Calculated properties

At the harmonic transition-state theory on rev-vdW-DF2 level, the reaction Ti(N(CH3)2)3(Cp)* → Ti(cyclo[CCHCHCHCH])(N(CH3)2)3* + H* on Si-terminated TiSi(210) (axes b < c < a) (remark: this method missed its lab check on barriers; an adsorbate's ring lies on the surface, and has nearly left its metal; the barrier may be too low, as DFT didn't follow the whole path) shows a log10 of the backward rate constant in s⁻¹ (300 °C, per site at unit coverages) of -0.1. According to harmonic transition-state theory on RPBE//rev-vdW-DF2, the reaction COOH* → CO* + OH* on Al-terminated NiAl(100) has a log10 of the forward rate constant in s⁻¹ (200 °C) of 5.1, a log10 of the forward rate constant in s⁻¹ (300 °C) of 6.5, a log10 of the forward rate constant in s⁻¹ (400 °C) of 7.5 and a log10 of the backward rate constant in s⁻¹ (300 °C, per site at unit coverages) of -2.2. According to hybrid DFT (HSE06), Zn replacing Ga paired with Zn replacing Ga in gallium nitride (GaN) (charge -1, spin 1/2, about Cs symmetry, nucleus: Ga with 4 N at 1.92 to 1.95 Å, 1.92 Å from the atom with the most spin) has a quadrupole coupling eQVzz/h of ⁶⁹Ga of -5.32 MHz, a field-gradient asymmetry η of 0.47, a net spin on the atom (in its Voronoi cell) of -0.005 electrons, a net s spin on the atom (in its PAW sphere) of -0.005 electrons, a net p spin on the atom (in its PAW sphere) of -0.010 electrons and a net d spin on the atom (in its PAW sphere) of 0.008 electrons. According to r2SCAN ΔSCF on r2SCAN+rVV10 geometries, a surface O atom (bonded to 4 Mg, and to Mo of the adsorbate; 0.5 Å above the adsorbate-free surface's top heavy atom) beside intact adsorbed MoF6 on clean (100) surface of MgO (coverage 0.71 per nm²) (remark: its lab check passed, but had no case like this; a bond of the surface opens) has an initial-state part of the O 1s shift (relative to the substrate's own line) of 2.29 eV. At the HSE06 ΔSCF on r2SCAN+rVV10 geometries level, a C atom (bonded to 4 C; one of 2 alike) of intact adsorbed 2,2,6,6-tetramethyl-3,5-heptanedione (enol) on monoclinic HfO2(-111) hydroxylated to 2.3 bridged and 2.3 terminal OH groups/nm² (coverage 0.57 per nm²) (remark: not checked against measurements; at best metastable, as a reacted form is lower) shows a core-level C 1s binding-energy shift (relative to C bonded to 4 C in gaseous Hthd, a mean over 2 such atoms) of 0.01 eV. At the r2SCAN on HSE06 geometries level, Co replacing Ti in rutile titanium dioxide (P4_2/mnm, #136) (charge -1, spin 2, about D2h symmetry, nucleus: O with 2 Ti at 1.93 to 1.94 Å and 1 Co at 1.97 Å, 1.97 Å from the atom with the most spin, mean of 2 alike) (remark: the ground state is unsure) shows a quadrupole coupling eQVzz/h of ¹⁷O of -2.46 MHz and a net spin on the atom (in its Voronoi cell) of 0.138 electrons. At the hybrid DFT (HSE06) level, Tc on Al's site in wurtzite AlN (P63mc) (net spin 2 μB at charge +2 and 1 μB at charge +1) (remark: such energies were too low in their lab check) shows a vertical emission energy if radiative (electron capture at charge +2) of 3.04 eV, a vertical photoionization energy (electron release from charge +1) of 4.44 eV, a vertical emission energy if radiative (hole capture at charge +1) of 1.16 eV and a vertical photoionization energy (hole release from charge +2) of 2.55 eV. According to LAK ΔSCF on r2SCAN geometries, an O atom (of a hydroxyl; neighbours Zn at 2.01 Å (which has 3 O), In at 2.12 Å (5 O), In at 2.62 Å (7 O); H at 0.993 Å; 0.99 Å from the defect) at an O vacancy holding two H (charge +2; as one H on metal and a hydroxyl; the missing O was bonded to 1 In and 3 Zn; nearest metals Zn at 1.9 Å, Zn at 2.0 Å, In at 2.2 Å, Zn at 2.2 Å and Zn at 2.8 Å) in amorphous indium zinc oxide with an atomic In:Zn ratio of 1:2 (remark: a learned potential made the glass; without the cell's charged background, about 0.2 eV higher per unit of positive charge) has a core-level O 1s binding-energy shift (relative to its element's mean in the defect-free film) of 1.49 eV. At the DFT (r2SCAN) level, an O atom (of a hydroxyl; neighbours Zn at 2.03 Å (which has 4 O), Zn at 2.07 Å (5 O), In at 2.35 Å (6 O); H at 0.970 Å; 0.97 Å from the defect) at interstitial H (charge +1; as a hydroxyl; nearest metals In at 2.5 Å, Zn at 2.5 Å, Zn at 2.5 Å, Ga at 2.8 Å and Zn at 3.1 Å) in amorphous-phase InGaZnO4 (remark: not checked against measurements; a learned potential made the glass; without the cell's charged background, about 0.2 eV higher per unit of positive charge; with the core hole its sign may differ) shows an initial-state O 1s binding-energy shift (relative to its element's mean in the defect-free film) of 1.44 eV and an initial-state O 1s binding-energy shift (relative to the same atom without the defect) of 2.00 eV. At the HISS level, a polar-face SiO2/4H-SiC structure with one Si atom near the interface replaced by C (2.3 Å into the amorphous SiO2 from interface 2, the C face, (000-1), of 4H-SiC against SiO2, at a site bonded to 4 O) (remark: one site in one model; a metastable level in HSE06; includes a wider rearrangement of the stack; involves a charge that breaks a bond of the interface's own; not converged with the cell's size; the same calculation in HSE06 missed its lab check) shows a transition level above valence band of 4H-SiC (0/-1) of 3.30 eV and a transition level above valence band of 4H-SiC (-1/-2) of 2.94 eV. At the PBEsol on HSE06 geometries level, Co replacing Ti in tetragonal strontium titanate (charge -1, spin 2, about C1 symmetry, nucleus: Co with 6 O at 1.85 to 2.03 Å, part of the defect and with the most spin) (remark: the ground state is unsure; some of the distortion may be the host's own) shows a net spin on the atom (in its Voronoi cell) of 2.891 electrons. According to hybrid DFT (HSE06), C replacing O near the interface of an amorphous Al2O3 layer on amorphous InGaZn4O7 (1.9 Å into the amorphous InGaZn4O7 from interface 1) (remark: one site in one model; the glass itself may hold the carrier; includes a wider rearrangement of the stack; an unsure charge correction; this method missed its lab check) has a transition level above valence band of amorphous InGaZn4O7 (+6/-2) of 2.45 eV. According to DD-r2SCAN, La on Hf's site next to N on O's site in HfSiO4 (I41/amd) (in its lowest form at each charge) (remark: not checked against measurements) has a relaxation volume (charge 0) of 20.2 Å³. At the HSE06 on r2SCAN geometries level, a Ga atom (bonded to 4 O; 3.27 Å from the defect) at two interstitial H from a split H2 (charge 0; as one H on metal and a hydroxyl; the metals nearest to either H are Zn at 1.6 Å, Zn at 1.9 Å, Ga at 2.3 Å, Zn at 2.5 Å and In at 2.7 Å) in amorphous In-Ga-Zn oxide (In:Ga:Zn = 3:1:2) (remark: such values missed their lab check; a learned potential made the glass; includes a lasting rearrangement of the glass) shows a quadrupole coupling C_Q of ⁷¹Ga of 17.5 MHz. At the rev-vdW-DF2 level, AlI3* → AlI2* + I* on Al3Ti(110), Al-terminated, 3.6 CH3CH(CH3)O nm⁻² precoverage (1.4 nm² cell) (remark: this method missed its lab check on clean surfaces' barriers; the layer rearranges into a higher form than its reference, and a lower one may exist; an adsorbed state may be short-lived; it may split as it lands; the saddle has no imaginary mode on a rigid slab) shows an activation barrier from the adsorbed reactant of 0.00 eV. According to optB86b-vdW on r2SCAN geometries, Cd diffusion via vacancies in nickel monosilicide (NiSi) (Pnma, #62) (on Si's site, paired with a vacancy of Si, axes b < a < c) (remark: not checked against measurements; an upper bound; activation energies built on it missed their lab check) has a migration barrier (along [010]) of 1.48 eV, a upper bound on the migration barrier (in all three dimensions) of 1.74 eV and a top of the highest hop in which the guest moves (above the lowest guest-vacancy pair) of 0.34 eV. According to r2SCAN+rVV10, the reaction N-H* + Ga(NMe2)3 → N-Ga(NMe2)2* + HNMe2 (first ligand exchange) on β-Si3N4(0001) with 6.0 NH2 and 6.0 NH per nm² (1.50 nm² cell) has a length of the new Ga-N bond in the product of 1.81 Å. At the HSE06-D3(BJ)//r2SCAN+rVV10 level, the reaction Hf(OH)3* + F* → Hf vacancy + HfF(OH)3(g) at a top Hf atom (originally bonded to 6 F; already out on the surface, 6.3 Å from its lattice site) on fluorine-terminated m-HfO2(-111) with a F surface density of 18.3 nm⁻² (in a rebuilt form of the surface, 1.31 nm² cell) (remark: not checked against measurements; includes a rearrangement of the surface; the surface has many rebuilt forms, and lower ones may exist; the surface is metastable, as it has a lower form) shows a desorption energy of the etch product of 3.59 eV. At the r2SCAN-D4//rev-vdW-DF2 level, solid Mg(C8H20N2)(hfac)2 (C8H20N2 has SMILES CCN(CC)CCN(C)C) (molecular crystal, space group P21/c, 4 formula units per primitive cell, an ordered model of a disordered crystal) (remark: the same calculation in rev-vdW-DF2 missed its lab check on differences between like compounds) shows a sublimation enthalpy at 298 K of 108.4 kJ/mol. According to rev-vdW-DF2, SiHCl2 adsorbed on Si-terminated Mo3Si(110) precovered with 3.7 N(CH3)2 per nm² (1.35 nm² cell) (remark: the search may have missed a lower arrangement of the layer) has a net Bader charge on the adsorbate of -0.59 e, a work function change on adsorption of 0.69 eV and a highest harmonic wavenumber of the adsorbate of 1481 cm-1. At the r2SCAN+rVV10 level, one Sr atom on free-standing monolayer 1H-MoS2 with O in place of one S of the upper face (where it lands from above, in a periodic sheet of 81 atoms) (remark: the spin state depends on the k-mesh) shows a highest filled level relative to the vacuum (on the atom's side) of -3.51 eV and a lowest empty level relative to the vacuum (on the atom's side) of -3.28 eV. According to optB88-vdW on rev-vdW-DF2 geometries, an ordered monolayer of the phosphonic acid C6H6F9O3P (R-PO(OH)2 → RPO3H* + ½ H2, R = 1H,1H,2H,2H-perfluorohexyl) on (111) face of bare silver (3.47 molecules per nm², 1 per cell) (remark: not checked against measurements; noisy by about 0.05 eV) has a work function of the uncoated surface of 4.82 eV. At the LAK on r2SCAN geometries level, an O atom (bonded to 3 Ga at 1.81 to 1.99 Å) in amorphous gallium zinc oxide with an atomic Ga:Zn ratio of 5:1 (defect-free, quenched sample 8) (remark: such values missed their lab check; a learned potential made the glass) shows a quadrupole coupling C_Q of ¹⁷O of 4.05 MHz. According to r2SCAN ΔSCF, Be on Ga's site next to interstitial H in CuAu-I ordered InGaAs2 (P-4m2) (In and Ga in alternate (001) planes (the real alloy is mostly random), charge 0, atom: Be with 3 As at 2.22 to 2.25 Å, part of the defect) (remark: such values missed their lab check, which had only other elements; one k-point can split like atoms by about 0.3 eV) has a core-level Be 1s binding-energy shift (relative to Be on Ga's site at charge -1) of 0.59 eV.